Relaxed structures from a DFT study of interstitial H near the interface of Si3N4 on Si(111)

They can include metastable forms and reference structures, such as a clean host or a free molecule. Learned potentials proposed many of the starting structures, and made any amorphous part.

A periodic cell (H26N83Si172, net moment 1 μB), relaxed in r2SCAN:
281
Lattice="11.5491 0 0 0 13.3358 0 -0.9832 0.6514 26.3475" pbc="T T T"
Si 1.607 3.395 0.507
Si 7.422 6.515 0.466
Si 11.138 6.694 0.479
Si 3.61 6.934 0.58
Si 11.219 0.317 0.745
Si 5.271 3.609 0.72
Si 1.781 10.192 0.671
Si 5.68 10.214 0.729
Si 3.49 0.195 0.785
Si 9.315 10.245 0.939
Si 9.343 3.39 1.004
Si 7.487 0.191 1.161
Si 1.638 5.697 1.189
Si 11.312 9.008 1.282
Si 7.468 8.862 1.401
Si 5.437 5.771 1.54
Si 3.678 9.108 1.469
Si 1.57 12.405 1.506
Si 3.48 2.392 1.585
Si 7.257 2.486 1.616
Si 9.318 5.671 1.599
Si 5.463 12.414 1.56
Si 11.321 2.419 1.729
Si 9.43 12.428 1.817
Si 1.666 5.702 3.675
Si 11.319 9.027 3.733
Si 7.444 8.993 3.805
Si 3.631 9.066 3.829
Si 3.553 2.403 3.928
Si 9.349 5.724 3.939
Si 5.508 5.761 3.902
Si 1.627 12.41 3.877
Si 5.482 12.423 3.901
Si 7.383 2.433 3.954
Si 11.301 2.394 4.038
Si 9.422 12.404 4.097
Si 1.688 7.915 4.543
Si 3.562 4.634 4.641
Si 9.395 7.96 4.628
Si 3.568 11.284 4.618
Si 7.419 11.259 4.609
Si 5.482 1.3 4.718
Si 7.415 4.638 4.72
Si 11.315 4.641 4.66
Si 5.52 7.966 4.687
Si 11.33 11.223 4.695
Si 1.667 1.27 4.754
Si 9.326 1.318 4.759
Si 1.693 7.919 6.939
Si -0.255 4.62 7.027
Si 3.589 4.613 7.028
Si 5.513 7.967 7.04
Si 9.378 7.952 6.993
Si -0.232 11.285 7.034
Si 3.59 11.291 6.959
Si 7.413 11.292 6.984
Si 1.678 1.285 7.099
Si 5.512 1.303 7.067
Si 9.337 1.297 7.108
Si 7.442 4.63 7.063
Si 1.693 10.155 7.714
Si 9.355 10.186 7.712
Si -0.235 6.837 7.761
Si 3.602 6.818 7.807
Si 7.438 6.853 7.795
Si 5.498 10.199 7.794
Si -0.261 13.526 7.844
Si 3.612 13.483 7.802
Si 1.656 3.524 7.853
Si 5.532 3.525 7.864
Si 9.359 3.513 7.869
Si 7.405 13.503 7.871
Si 1.698 10.195 10.037
Si 9.351 10.193 10.034
Si -0.229 6.822 10.11
Si 7.417 6.839 10.144
Si 3.637 13.476 10.135
Si 1.652 3.529 10.23
Si 5.575 3.519 10.249
Si 9.346 3.485 10.248
Si 3.631 6.791 10.178
Si 5.494 10.207 10.154
Si -0.25 13.564 10.216
Si 7.402 13.498 10.265
Si -0.245 9.086 10.686
Si 3.618 2.37 10.83
Si 3.565 9.034 10.826
Si 7.441 9.079 10.817
Si 9.358 5.746 10.871
Si 1.701 12.407 10.872
Si 9.378 12.38 10.875
Si 1.687 5.761 11.013
Si -0.272 2.454 11.116
Si 5.558 5.727 11.108
Si 5.48 12.372 11.113
Si 7.451 2.361 11.171
Si -0.205 9.128 12.971
Si 3.617 2.366 13.126
Si 3.506 9.064 13.139
Si 7.388 9.116 13.136
Si 9.361 5.812 13.198
Si 9.393 12.361 13.194
Si 1.699 12.48 13.209
Si 1.783 5.809 13.409
Si -0.296 2.575 13.55
Si 5.609 5.737 13.552
Si 5.415 12.334 13.554
Si 7.482 2.321 13.651
Si 9.399 8.093 13.716
Si -0.175 11.293 13.873
Si 1.676 1.39 14.03
Si 5.447 8.081 14.003
Si 7.468 11.268 14.024
Si 3.657 4.489 14.096
Si 1.562 8.067 14.057
Si -0.253 5.046 14.208
Si 3.404 11.137 14.173
Si 9.541 1.075 14.297
Si 5.323 1.227 14.339
Si 7.648 4.672 14.369
N 9.718 8.404 15.548
H 7.661 11.034 15.492
N 5.355 8.624 15.649
N 0.136 11.214 15.628
N 1.95 1.474 15.745
N 3.542 3.889 15.701
H 9.807 9.418 15.684
H 7.093 2.158 15.799
N 1.03 8.451 15.787
N 3.008 10.46 15.819
N -0.588 5.924 15.855
N 9.857 13.59 15.861
N 4.778 1.236 16.074
N 8.113 4.835 16.078
H 8.883 8.152 16.083
Si 3.345 2.251 16.318
H 5.973 8.127 16.288
Si 1.343 10.129 16.324
H 1.544 0.78 16.377
Si -0.346 7.6 16.357
Si 4.302 9.562 16.633
H -0.289 3.139 16.664
Si 9.737 4.99 16.698
Si -0.58 12.406 16.66
N 7.155 2.255 16.813
N 10.296 3.373 16.871
Si 8.768 13.356 17.194
Si 7.108 3.942 17.282
Si 4.034 4.402 17.288
N 7.048 13.008 17.261
Si 5.944 1.151 17.376
N 5.64 4.637 17.52
H 3.236 7.619 17.524
H 8.279 7.742 17.549
H 3.525 12.43 17.578
H 1.994 5.39 17.694
N 5.224 10.565 17.673
N 9.674 11.896 17.657
N 0.657 13.056 17.731
N 3.656 8.503 17.806
N 3.264 2.88 17.9
N 2.934 5.533 18.047
N 10.859 8.149 18.049
N 1.001 10.405 18.023
Si 6.618 11.497 18.028
H 0.331 0.567 18.191
N 9.661 5.759 18.246
Si 9.655 2.697 18.305
N 9.389 1.027 18.438
Si 9.347 7.37 18.498
N 7.858 10.341 18.522
N 3.228 12.158 18.511
N 8.18 3.603 18.656
Si 1.563 11.944 18.717
N 5.136 1.429 19.019
H 10.019 5.253 19.048
Si 0.106 9.349 19.051
Si 9.249 11.205 19.133
H 0.163 3.492 19.19
Si 4.462 11.152 19.178
Si 4.443 8.372 19.311
N 6.141 8.099 19.364
H 7.336 1.058 19.541
Si 3.761 2.549 19.461
N -0.596 2.878 19.46
N 5.897 12.061 19.476
Si 7.343 9.251 19.683
Si 3.079 5.569 19.761
Si 8.694 0.655 19.948
H 1.648 1.685 19.927
N 8.491 7.77 20.02
N 10.352 10.148 20.004
Si 7.789 4.161 20.193
N 3.72 7.114 20.161
Si 5.591 13.577 20.171
N 4.064 4.152 20.284
N 6.608 5.403 20.299
N 4.141 9.81 20.269
N 8.598 12.314 20.307
N 1.196 8.999 20.358
N 1.51 11.968 20.447
N 2.44 1.97 20.498
N 1.526 6.106 20.543
Si 6.822 7.002 20.484
Si 2.211 7.682 20.842
N 9.284 4.513 20.946
H 9.07 7.893 20.863
Si 10.377 3.142 21.039
N 9.168 1.801 21.163
N 6.768 3.224 21.245
Si 5.504 4.403 21.239
N 7.2 9.93 21.218
N 4.378 12.952 21.264
Si 1.369 10.491 21.382
N 6.582 0.635 21.569
Si 2.775 12.514 21.625
Si 7.74 11.548 21.717
N 0.349 3.91 21.8
Si 10.218 10.104 21.791
Si 0.669 5.572 21.919
Si 7.611 1.946 21.985
Si 3.775 9.647 22.044
N 6.526 7.354 22.149
Si 2.068 1.96 22.215
N 2.75 10.937 22.34
N 2.736 8.259 22.383
Si 9.426 5.04 22.535
N -0.839 6.207 22.529
N 0.154 10.441 22.522
Si 6.604 8.974 22.557
N 9.122 11.169 22.599
Si 5.492 13.133 22.577
N 9.611 8.698 22.755
N 2.426 13.675 22.773
N 5.183 4.99 22.877
N 6.532 11.885 23.013
H 2.61 5.487 23.123
N 5.082 9.548 23.077
N 0.594 1.912 23.198
N 3.329 2.696 23.25
N 8.055 5.513 23.328
N 1.691 5.892 23.297
N 9.95 3.602 23.394
Si 6.454 6.112 23.403
Si 0.103 3.52 23.503
N 7.812 1.897 23.677
Si 10.487 7.479 23.66
Si 1.98 7.551 23.788
Si 8.909 9.925 23.796
Si 3.297 1.077 24.037
Si 4.386 3.855 24.012
N 4.963 13.912 24.01
N 0.43 8.216 24.134
N 7.293 9.532 24.087
Si 5.947 10.654 24.086
Si 0.2 9.955 24.188
Si 6.355 1.528 24.571
Si 9.123 2.667 24.595
Si 0.582 1.703 24.91
N 5.602 2.989 24.873
N 10.177 10.172 24.904
Si 8.353 5.71 25.016
H 3.914 7.978 24.981
H 2.041 11.195 24.989
N 9.681 6.884 25.134
N 0.63 3.487 25.171
H 6.278 3.664 25.227
N 6.726 6.455 25.159
N 2.967 7.671 25.182
H 4.954 12.26 25.232
H 3.336 5.553 25.331
N 1.136 10.844 25.277
H 10.133 11.091 25.326
N 2.163 0.994 25.389
N 10.345 1.467 25.357
N 3.865 4.692 25.4
N 5.053 11.255 25.385
N 8.544 4.039 25.596
H 7.672 13.332 25.616
H 8.141 11.282 25.846
N 7.062 0.763 25.872

A periodic cell (H26N83Si172, charge -1), relaxed in r2SCAN:
281
Lattice="11.5491 0 0 0 13.3358 0 -0.9832 0.6514 26.3475" pbc="T T T"
Si 7.43 6.504 0.434
Si 1.617 3.39 0.499
Si 11.142 6.684 0.451
Si 3.618 6.928 0.544
Si 1.787 10.187 0.642
Si 11.224 0.315 0.745
Si 5.28 3.601 0.698
Si 5.69 10.209 0.701
Si 3.493 0.189 0.801
Si 9.321 10.241 0.917
Si 9.341 3.392 1.004
Si 7.5 0.189 1.147
Si 1.646 5.695 1.168
Si 11.318 9.003 1.245
Si 7.476 8.856 1.378
Si 3.686 9.103 1.44
Si 5.443 5.768 1.514
Si 1.573 12.395 1.503
Si 5.474 12.408 1.544
Si 3.49 2.392 1.582
Si 7.259 2.481 1.608
Si 9.323 5.673 1.586
Si 11.323 2.419 1.724
Si 9.435 12.419 1.81
Si 1.673 5.705 3.655
Si 11.327 9.027 3.706
Si 7.451 8.994 3.783
Si 3.638 9.066 3.803
Si 3.561 2.405 3.921
Si 7.387 2.431 3.943
Si 9.355 5.73 3.921
Si 5.513 5.764 3.877
Si 1.631 12.405 3.87
Si 5.491 12.42 3.884
Si 11.306 2.395 4.03
Si 9.427 12.399 4.087
Si 1.694 7.918 4.528
Si 3.568 4.638 4.63
Si 11.319 4.646 4.648
Si 9.401 7.965 4.615
Si 3.576 11.283 4.61
Si 7.422 11.258 4.605
Si 1.672 1.27 4.748
Si 5.486 1.298 4.712
Si 7.419 4.642 4.704
Si 5.525 7.97 4.67
Si 11.333 11.218 4.689
Si 9.33 1.316 4.751
Si 1.696 7.924 6.923
Si -0.254 4.627 7.013
Si 3.59 4.621 7.016
Si 7.443 4.637 7.044
Si 5.517 7.975 7.025
Si 9.381 7.959 6.978
Si -0.231 11.284 7.025
Si 3.595 11.292 6.954
Si 7.413 11.292 6.978
Si 1.68 1.287 7.092
Si 5.513 1.303 7.059
Si 9.336 1.299 7.097
Si 1.693 10.157 7.715
Si 9.354 10.191 7.713
Si 1.655 3.53 7.846
Si -0.234 6.845 7.755
Si 3.606 6.828 7.801
Si 7.437 6.861 7.787
Si 5.497 10.204 7.808
Si -0.263 13.528 7.84
Si 3.611 13.486 7.806
Si 5.534 3.531 7.853
Si 9.356 3.519 7.857
Si 7.404 13.504 7.872
Si 1.694 10.194 10.036
Si 9.353 10.198 10.034
Si -0.229 6.836 10.102
Si 7.416 6.85 10.134
Si 3.632 13.487 10.14
Si 1.646 3.538 10.222
Si 5.575 3.534 10.236
Si 9.34 3.499 10.232
Si 3.633 6.802 10.169
Si 5.495 10.215 10.174
Si -0.258 13.567 10.208
Si 7.396 13.503 10.266
Si -0.25 9.095 10.711
Si 3.619 2.39 10.826
Si 3.56 9.04 10.84
Si 7.447 9.086 10.834
Si 9.354 5.759 10.865
Si 1.691 12.409 10.872
Si 9.369 12.385 10.883
Si 1.686 5.774 11.007
Si -0.287 2.462 11.104
Si 5.556 5.742 11.113
Si 5.469 12.39 11.139
Si 7.442 2.369 11.168
Si -0.274 9.101 12.998
Si 3.608 2.378 13.117
Si 7.4 9.109 13.149
Si 9.348 5.828 13.183
Si 3.476 9.07 13.152
Si 9.375 12.368 13.205
Si 1.662 12.473 13.205
Si 1.778 5.824 13.393
Si -0.306 2.591 13.53
Si 7.451 2.327 13.65
Si 5.579 5.751 13.564
Si 5.394 12.367 13.591
Si 9.366 8.07 13.867
Si -0.207 11.273 13.883
Si 1.67 1.401 13.976
Si 5.439 8.119 13.997
Si 7.444 11.274 14.023
Si 3.622 4.483 14.108
Si 1.531 8.08 14.073
Si -0.254 5.054 14.18
Si 3.382 11.151 14.172
Si 9.531 1.091 14.291
Si 7.639 4.671 14.341
Si 5.277 1.27 14.394
H 7.655 11.054 15.486
N 9.686 8.238 15.583
N 5.428 8.818 15.586
N 0.132 11.235 15.62
N 1.972 1.529 15.654
N 3.548 3.942 15.741
H 7.138 2.097 15.794
N -0.537 5.882 15.795
N 1.037 8.451 15.791
N 2.991 10.479 15.808
N 9.842 13.604 15.847
N 8.13 4.794 16.03
H 9.385 9.133 15.962
N 4.751 1.333 16.11
H 4.41 6.288 16.08
H 6.237 8.569 16.152
H 1.548 0.862 16.295
Si -0.417 7.62 16.304
Si 1.32 10.131 16.318
Si 3.27 2.353 16.439
Si 9.756 4.996 16.627
Si 4.302 9.608 16.616
H -0.248 3.174 16.668
Si -0.585 12.423 16.659
N 7.215 2.208 16.805
N 10.32 3.375 16.833
Si 4.265 5.044 16.905
Si 8.748 13.381 17.185
Si 7.158 3.903 17.259
N 7.03 13.015 17.266
Si 5.926 1.184 17.386
H 3.14 7.691 17.48
H 8.192 7.802 17.522
N 5.682 4.522 17.554
N 9.662 11.911 17.643
H 3.535 12.527 17.64
H 2.149 4.869 17.702
N 5.222 10.577 17.685
N 0.669 13.052 17.709
N 3.661 8.518 17.76
N 2.814 2.566 18.007
N 2.927 5.445 18.008
N 10.842 8.157 18.035
N 0.989 10.415 18.02
Si 6.611 11.516 18.044
H 0.523 0.655 18.067
N 9.632 5.787 18.156
Si 9.687 2.701 18.27
N 9.404 1.033 18.426
Si 9.291 7.405 18.394
N 7.849 10.356 18.522
N 3.226 12.161 18.535
N 8.217 3.593 18.639
Si 1.558 11.954 18.711
H 10.244 5.396 18.864
N 5.131 1.455 19.005
Si 0.092 9.336 19.029
H 0.28 3.35 19.124
Si 9.248 11.213 19.117
Si 4.458 11.153 19.183
N 6.13 8.099 19.347
Si 4.435 8.363 19.269
Si 3.653 2.525 19.403
N -0.57 2.888 19.419
N 5.888 12.071 19.498
H 7.354 1.077 19.555
Si 3.089 5.512 19.7
Si 7.347 9.239 19.662
Si 8.716 0.664 19.935
H 1.63 1.685 19.996
N 8.478 7.759 19.98
N 10.347 10.152 19.993
N 3.704 7.086 20.084
Si 7.803 4.165 20.162
Si 5.565 13.605 20.162
N 4.04 4.111 20.276
N 6.603 5.392 20.273
N 1.189 8.979 20.34
N 4.134 9.791 20.251
N 8.602 12.321 20.3
Si 6.823 6.991 20.448
N 1.529 6.067 20.52
N 1.501 11.959 20.45
N 2.431 1.91 20.58
Si 2.207 7.646 20.792
H 9.08 7.86 20.805
N 9.292 4.503 20.938
Si 10.399 3.152 20.977
N 9.197 1.805 21.158
N 6.79 3.224 21.222
Si 5.492 4.369 21.191
N 7.204 9.917 21.203
N 4.365 12.968 21.276
Si 1.367 10.472 21.358
N 6.571 0.653 21.569
Si 2.767 12.503 21.631
Si 7.739 11.54 21.692
N 0.326 3.893 21.799
Si 10.215 10.097 21.768
Si 0.671 5.549 21.893
Si 7.626 1.951 21.962
Si 3.772 9.62 22.015
N 6.525 7.337 22.123
Si 2.08 1.903 22.257
N 2.746 8.217 22.344
N 2.748 10.907 22.326
Si 9.439 5.022 22.523
N -0.832 6.197 22.514
Si 6.604 8.957 22.533
N 0.152 10.424 22.505
N 9.118 11.158 22.587
Si 5.495 13.134 22.569
N 9.613 8.687 22.744
N 2.426 13.617 22.84
N 5.189 4.957 22.854
N 6.531 11.876 22.993
H 2.612 5.467 23.091
N 5.08 9.529 23.057
N 0.599 1.895 23.22
N 3.338 2.655 23.288
N 8.058 5.498 23.31
N 1.691 5.863 23.281
N 9.96 3.628 23.446
Si 6.453 6.09 23.363
Si 0.103 3.507 23.498
Si 10.492 7.468 23.634
N 7.824 1.901 23.665
Si 1.984 7.529 23.75
Si 8.907 9.912 23.775
Si 4.4 3.832 23.999
N 4.985 13.888 24.033
Si 3.315 1.043 24.067
N 0.436 8.201 24.122
N 7.291 9.519 24.071
Si 5.946 10.64 24.054
Si 0.2 9.939 24.162
Si 6.373 1.524 24.56
Si 9.123 2.67 24.597
Si 0.594 1.701 24.924
N 5.618 2.981 24.882
H 3.919 7.962 24.943
N 10.177 10.161 24.892
H 2.023 11.212 24.947
Si 8.351 5.7 24.989
N 6.727 6.445 25.138
N 9.683 6.872 25.118
N 0.647 3.479 25.178
H 6.308 3.659 25.203
N 2.972 7.659 25.15
H 4.962 12.249 25.2
H 3.344 5.541 25.308
N 1.134 10.837 25.254
H 10.138 11.095 25.283
N 2.168 0.983 25.419
N 10.35 1.467 25.371
N 3.878 4.683 25.386
N 5.065 11.245 25.365
N 8.525 4.038 25.604
H 7.692 13.333 25.608
H 8.145 11.29 25.83
N 7.098 0.775 25.868

A periodic cell (H26N83Si172, net moment 1 μB), relaxed in r2SCAN:
281
Lattice="11.5491 0 0 0 13.3358 0 -0.9832 0.6514 26.3475" pbc="T T T"
Si 7.431 6.503 0.43
Si 11.142 6.684 0.447
Si 1.617 3.392 0.495
Si 3.619 6.929 0.541
Si 1.789 10.187 0.639
Si 11.223 0.315 0.743
Si 5.28 3.603 0.694
Si 5.691 10.211 0.7
Si 3.492 0.19 0.799
Si 9.322 10.243 0.913
Si 9.341 3.392 1.002
Si 7.499 0.189 1.147
Si 1.647 5.697 1.165
Si 11.319 9.005 1.236
Si 7.478 8.857 1.375
Si 3.689 9.104 1.439
Si 5.446 5.769 1.511
Si 1.574 12.395 1.502
Si 5.474 12.409 1.543
Si 3.492 2.394 1.579
Si 7.26 2.482 1.606
Si 9.326 5.675 1.584
Si 11.327 2.421 1.721
Si 9.437 12.42 1.807
Si 1.673 5.706 3.649
Si 11.327 9.028 3.699
Si 7.451 8.996 3.778
Si 3.638 9.067 3.799
Si 3.56 2.406 3.917
Si 7.386 2.433 3.94
Si 9.354 5.732 3.918
Si 5.513 5.765 3.873
Si 1.63 12.405 3.867
Si 5.49 12.422 3.882
Si 11.305 2.397 4.025
Si 9.427 12.401 4.084
Si 1.694 7.92 4.523
Si 3.568 4.641 4.625
Si 11.32 4.648 4.644
Si 9.402 7.968 4.611
Si 3.577 11.284 4.608
Si 7.423 11.259 4.602
Si 1.673 1.271 4.743
Si 5.487 1.3 4.709
Si 9.33 1.318 4.747
Si 7.419 4.644 4.7
Si 5.527 7.972 4.666
Si 11.334 11.218 4.685
Si 1.695 7.925 6.916
Si -0.256 4.628 7.007
Si 3.588 4.621 7.009
Si 7.442 4.638 7.039
Si 5.516 7.976 7.019
Si 9.379 7.96 6.973
Si -0.232 11.284 7.02
Si 3.594 11.292 6.951
Si 7.411 11.293 6.974
Si 1.679 1.288 7.085
Si 5.512 1.304 7.055
Si 9.335 1.299 7.092
Si 1.695 10.157 7.712
Si 9.355 10.192 7.711
Si -0.263 0.193 7.836
Si 1.655 3.531 7.841
Si 5.534 3.533 7.848
Si -0.234 6.847 7.751
Si 3.606 6.83 7.795
Si 7.438 6.862 7.784
Si 5.5 10.205 7.805
Si 3.612 13.488 7.803
Si 9.356 3.519 7.853
Si 7.405 13.505 7.869
Si 1.694 10.193 10.031
Si 9.351 10.199 10.03
Si -0.232 6.836 10.095
Si 7.413 6.849 10.13
Si 3.631 13.485 10.135
Si 1.642 3.538 10.213
Si 5.573 3.534 10.229
Si 9.337 3.496 10.226
Si 3.631 6.801 10.161
Si 5.494 10.214 10.17
Si -0.259 13.567 10.202
Si 7.393 13.502 10.261
Si -0.245 9.097 10.712
Si 3.619 2.392 10.825
Si 3.563 9.039 10.842
Si 7.451 9.085 10.834
Si 9.357 5.758 10.864
Si 1.693 12.409 10.87
Si 9.372 12.388 10.886
Si 1.687 5.774 11.002
Si -0.285 2.462 11.104
Si 5.556 5.742 11.111
Si 5.471 12.389 11.137
Si 7.443 2.37 11.168
Si -0.28 9.101 12.995
Si 3.603 2.373 13.113
Si 7.397 9.105 13.146
Si 9.338 5.822 13.179
Si 3.472 9.068 13.152
Si 9.368 12.363 13.205
Si 1.662 12.464 13.199
Si 1.771 5.828 13.383
Si -0.311 2.591 13.526
Si 7.444 2.321 13.643
Si 5.573 5.751 13.558
Si 5.389 12.362 13.584
Si 9.372 8.067 13.873
Si -0.202 11.274 13.893
Si 1.676 1.393 13.983
Si 5.442 8.123 14.005
Si 7.446 11.269 14.031
Si 3.629 4.478 14.115
Si 1.534 8.086 14.086
Si -0.251 5.063 14.192
Si 3.386 11.149 14.182
Si 9.541 1.087 14.305
Si 5.278 1.268 14.4
Si 7.644 4.669 14.351
H 7.655 11.053 15.493
N 9.69 8.233 15.584
N 5.433 8.82 15.59
N 0.137 11.236 15.623
N 1.973 1.518 15.656
N 3.546 3.938 15.741
H 7.125 2.109 15.792
N -0.532 5.881 15.798
N 1.039 8.452 15.794
N 2.995 10.478 15.809
N 9.847 13.601 15.852
N 8.134 4.795 16.03
H 9.37 9.115 15.975
N 4.751 1.329 16.108
H 4.382 6.289 16.063
H 6.245 8.579 16.154
H 1.543 0.859 16.302
Si -0.414 7.621 16.316
Si 1.324 10.132 16.327
Si 3.269 2.348 16.445
Si 9.76 4.994 16.635
Si 4.306 9.607 16.624
H -0.245 3.177 16.684
Si -0.581 12.42 16.669
N 7.204 2.218 16.802
N 10.318 3.371 16.83
Si 4.256 5.053 16.905
Si 8.75 13.374 17.19
Si 7.155 3.909 17.264
N 7.031 13.015 17.262
Si 5.928 1.183 17.391
N 5.684 4.546 17.54
H 3.14 7.689 17.483
H 8.199 7.799 17.522
N 9.663 11.908 17.646
H 3.537 12.526 17.642
H 2.146 4.866 17.706
N 5.224 10.579 17.686
N 0.673 13.055 17.713
N 3.662 8.517 17.761
N 2.814 2.566 18.008
N 2.922 5.446 18.008
N 10.844 8.157 18.037
N 0.989 10.417 18.023
Si 6.613 11.517 18.048
H 0.511 0.651 18.081
N 9.639 5.787 18.159
Si 9.683 2.701 18.272
N 9.4 1.033 18.425
Si 9.293 7.404 18.402
N 7.85 10.355 18.522
N 3.228 12.16 18.536
N 8.213 3.596 18.638
Si 1.562 11.955 18.717
H 10.229 5.382 18.879
N 5.13 1.455 19.003
Si 0.094 9.337 19.034
H 0.279 3.349 19.123
Si 9.248 11.21 19.123
Si 4.46 11.154 19.188
N 6.131 8.099 19.346
Si 4.437 8.362 19.273
Si 3.65 2.525 19.407
N -0.574 2.891 19.417
N 5.89 12.074 19.498
H 7.352 1.075 19.553
Si 3.087 5.512 19.702
Si 7.347 9.239 19.665
Si 8.714 0.663 19.938
H 1.634 1.671 19.997
N 8.479 7.758 19.983
N 10.348 10.15 19.995
N 3.704 7.085 20.083
Si 7.801 4.166 20.166
Si 5.566 13.606 20.165
N 4.04 4.111 20.273
N 6.6 5.391 20.27
N 1.192 8.979 20.341
N 4.136 9.791 20.253
N 8.602 12.321 20.302
Si 6.821 6.99 20.448
N 1.529 6.067 20.519
N 1.502 11.959 20.454
N 2.431 1.909 20.58
Si 2.208 7.645 20.794
H 9.079 7.86 20.81
N 9.292 4.504 20.936
Si 10.399 3.152 20.977
N 9.195 1.806 21.156
N 6.788 3.224 21.221
Si 5.49 4.369 21.191
N 7.204 9.917 21.204
N 4.366 12.967 21.276
Si 1.369 10.47 21.361
N 6.571 0.653 21.569
Si 2.768 12.502 21.635
Si 7.74 11.539 21.696
N 0.326 3.892 21.796
Si 10.216 10.096 21.771
Si 0.671 5.549 21.892
Si 7.625 1.952 21.963
Si 3.774 9.619 22.018
N 6.525 7.336 22.123
Si 2.08 1.903 22.258
N 2.746 8.216 22.345
N 2.75 10.906 22.328
Si 9.439 5.022 22.522
N -0.833 6.197 22.512
Si 6.606 8.956 22.535
N 0.153 10.423 22.507
N 9.12 11.158 22.59
Si 5.495 13.133 22.571
N 9.614 8.687 22.745
N 2.427 13.617 22.841
N 5.188 4.957 22.854
N 6.532 11.876 22.994
H 2.611 5.465 23.093
N 5.081 9.528 23.059
N 0.598 1.895 23.219
N 3.338 2.655 23.288
N 8.057 5.497 23.309
N 1.69 5.862 23.282
N 9.959 3.628 23.444
Si 6.452 6.089 23.363
Si 0.103 3.506 23.496
Si 10.492 7.467 23.633
N 7.823 1.902 23.666
Si 1.983 7.527 23.75
Si 8.908 9.911 23.778
Si 4.398 3.833 23.998
N 4.986 13.889 24.034
Si 3.316 1.044 24.067
N 0.436 8.199 24.124
N 7.292 9.518 24.073
Si 5.947 10.639 24.055
Si 0.201 9.938 24.164
Si 6.372 1.526 24.561
Si 9.122 2.671 24.596
Si 0.593 1.7 24.922
N 5.615 2.983 24.884
H 3.919 7.965 24.942
N 10.178 10.162 24.896
H 2.025 11.214 24.945
Si 8.351 5.699 24.986
N 6.727 6.444 25.137
N 9.682 6.871 25.117
N 0.646 3.479 25.176
H 6.306 3.662 25.203
N 2.972 7.659 25.15
H 4.963 12.25 25.199
H 3.346 5.545 25.306
N 1.138 10.836 25.254
H 10.141 11.102 25.275
N 2.167 0.983 25.419
N 10.35 1.467 25.371
N 3.876 4.685 25.384
N 5.066 11.246 25.366
N 8.526 4.039 25.605
H 7.689 13.333 25.607
H 8.145 11.292 25.828
N 7.098 0.777 25.869
